NiAgTe (space group P4/nmm) by MACE-MPA-0 (machine-learned potential) -> enthalpy of formation 0.0 eV atom⁻¹
Sr3Bi2Se4Te2 (space group R-3m) by LDA (remark: doubtful: it includes the strain energy of another functional's geometry) -> enthalpy of formation -1.3 eV atom⁻¹
CdHfN2 (space group R-3m) by RPA@r2SCAN -> enthalpy of formation -0.9 eV atom⁻¹
Zr2VN3 (space group Immm) by r²SCAN -> enthalpy of formation -1.7 eV atom⁻¹
Mg3Pt2Cu (space group Cmmm) by r2SCAN+rVV10 -> enthalpy of formation -0.6 eV atom⁻¹
La2Ag2O5 (space group C2/m) by GGA-PBEsol -> enthalpy of formation -2.0 eV atom⁻¹
KNaI2Cl4 (space group P-1) by PET-MAD-S 1.6 (machine-learned potential) -> enthalpy of formation -1.2 eV atom⁻¹
Ba2ZrPbO6 (space group I4/m) by GGA-PBEsol -> enthalpy of formation -2.6 eV atom⁻¹